Calculated properties

La₅YAu₄Zn₂ (I4mm, tetragonal)
functional: HSE06 hybrid DFT
calculated band gap: 0.00 eV

WPd₃ (I4/mmm, tetragonal)
functional: WC
calculated band gap: 0.00 eV